Formula	Space group	Functional	Formation energy [eV per atom]
TaW2	No. 227	GGA-PBEsol	0.08